Calculated properties

G0W0 from r2SCAN (with r2SCAN's spin-orbit coupling added) predicts that Ta2SrBaO7 [Immm, orthorhombic] has a calculated least direct gap by G0W0 with spin-orbit coupling of 4.67 eV and a calculated excess of the least direct gap over the band gap by G0W0 with spin-orbit coupling of 0.47 eV.